Sn3ZnO4 [P4mm] | HSE06 | calculated smallest direct gap: 2.379 eV
HfPtS4 [P2/m], +1.5% biaxial strain in the (100) plane, other dimensions held | GW (G₀W₀@PBE) | calculated smallest direct gap: 1.598 eV
Ta3C2 [P63/mmc] | PBE | average DOS within approximately ±0.2 eV of the Fermi level: 0.598 states/eV per atom
CdHgSTe [P4/mmm] | PBEsol | ρ: 8.220 g cm⁻³ | avg. NN distance rNN: 2.861 angstrom | lattice constant a: 4.046 angstrom | c lattice constant: 5.833 angstrom | average distance from the Cd site to its 6 nearest neighbors: 2.879 angstrom
Ir3Mn [Cmcm], biaxially strained by +2% in the (001) plane | PBE | net magnetic moment μ: 0.0 μ_B/atom
CrHf3C2N2 [P4mm], +1% (001) biaxial strain, out-of-plane dimension fixed | PBE | calculated energy gap: 0.0 eV
TiGeO4 [Cmmm] | PBE | ρ: 4.980 g cm⁻³ | avg. NN distance rNN: 1.930 angstrom | lattice constant a: 6.478 angstrom | b-axis length: 6.505 angstrom | c lattice constant: 2.920 angstrom | average distance from the Ti site to its 6 nearest neighbors: 1.968 angstrom
ZrSi3C2Ge2 [Pmm2] | PBEsol | formation energy: 0.1 eV atom⁻¹
SiSe2 [Pa-3], in the unit cell of SiS2 | r²SCAN | calculated energy gap: 0.0 eV [experiment: unstrained SiSe2 (phase not stated): band gap = 2.4 eV]
SnP3 [R-3m], +4.5% [0001] uniaxial strain | r²SCAN | wavenumber of the lowest-lying optical phonon at the Brillouin zone centre (negative if imaginary): 78.25 1/cm
face-centered cubic Mo | PBEsol (remark: doubtful) | ρ: 10.24 g cm⁻³ [experiment: Mo (Im-3m): density = 10220 kg/m³ (>99% pure)]
AlGaCu2O4 [P-3m1] | PBEsol | CBM effective mass: 0.55 m₀